FeB-type HfSi, neutral vacant Hf site, 32-atom cell, Hf-rich; r2SCAN; formation energy 3.66 eV
Li3Sb (space group Fm-3m), neutral Sb vacancy, 64-atom cell, Li-rich; PBE+D3(BJ) (remark: doubtful: it includes the strain energy of another functional's geometry); formation energy 1.01 eV